formula; space group; system; theory; remark; result
PbSnSSe; Pmm2; -1.5% biaxial strain in the (001) plane; PET-OMat-S (machine-learned potential); -; "energy relative to the unstrained cell 3.007 meV/atom; mean in-plane stress, positive in tension -1.121 GPa"
gray tin (elemental tin); -; +1.5% biaxial strain in (001), no Poisson relaxation; GFN1-xTB (tight binding); -; "energy relative to the unstrained cell 5.863 meV/atom; mean in-plane stress, positive in tension 1.766 GPa"
ScGe2NbO6; Amm2, No. 38; -3% biaxial strain in (001), no Poisson relaxation; DFT-PBEsol; -; "energy relative to the unstrained cell 22.68 meV/atom; mean in-plane stress, positive in tension -9.743 GPa"
TiBiFe2O6; R3, No. 146; -2.25% axial strain along [0001] at fixed cross-section; SevenNet-0 (machine-learned potential); not the ground state; "energy relative to the unstrained cell 2.596 meV/atom; uniaxial stress, positive in tension -3.108 GPa"
ordered Sn0.5Ge0.25Si0.25; Pmm2, No. 25; +1.5% biaxial strain in (100), no Poisson relaxation; GFN1-xTB (tight binding); -; "energy relative to the unstrained cell 5.845 meV/atom; mean in-plane stress, positive in tension 2.135 GPa"
Al3P2As; P3m1; -3.6% uniaxial strain along [0001]; r2SCAN+D3(BJ)-ATM; -; "energy relative to the unstrained cell 14.18 meV/atom; uniaxial stress, positive in tension -5.779 GPa"
LiCuBr2; P-4m2; -0.75% biaxial strain in the (001) plane; PET-MAD-S 1.6+D3(BJ) (machine-learned potential); -; "energy relative to the unstrained cell 0.134 meV/atom; mean in-plane stress, positive in tension -0.134 GPa"
LuScSi2O7; C2, No. 5; ε_biax = +1.5% in the (001) plane; MACE-MPA-0 (machine-learned potential); -; "energy relative to the unstrained cell 3.903 meV/atom; mean in-plane stress, positive in tension 3.367 GPa"